DFT results

When aqueous [Mg(H2PO4)(H2O)5]⁺ (octahedral, singlet, ligand bound by 1 phosphoryl O, protonated at phosphoryl O ×2; ligand, in any protonation state: phosphate) is calculated with B3LYP-D4/C-PCM with 12 explicit outer waters, the mean bond length from Mg to the ligand's phosphoryl O is 2.072 Å, the mean bond length from Mg to water is 2.105 Å, the number of hydrogen bonds donated to the outer waters is 9 and the number of hydrogen bonds accepted from the outer waters is 5.